Simulation summary

inward migration of atomic oxygen at the (111) surface of iridium, O areal density 1.7 nm⁻², from the energetically preferred site in the top 2.15 Å to that 2.15–4.3 Å below the surface | r2SCAN+rVV10 on rescaled rev-vdW-DF2 geometries (remark: not checked against measurements; magnetic, but relaxed without spin; the saddle leads to a state with a displaced host atom; not the effective barrier, as the route passes a lower minimum that would trap the atom) | energy of the saddle point relative to the starting site (without zero-point energy) 3.35 eV